## Mo2S2Sb [P2_1/m]
DFT (PBEsol) results
computed band gap: 0.00 eV